crystal  case  theory  d_min(Al–Ru), adsorbate Al to surface Ru [Å]  minimum Al(ads)-Al(surf) bond distance [Å]  d_min(Cl–Al), adsorbate Cl to surface Al [Å]  longest Al-Cl bond length in the adsorbate [Å]
AlCl3 adsorbed on Al-terminated RuAl(100) precovered with 1.9 chd per nm²  1.61 nm² cell, chd: 1,3-cyclohexadiene  rev-vdW-DF2  2.48  2.72  2.41  2.31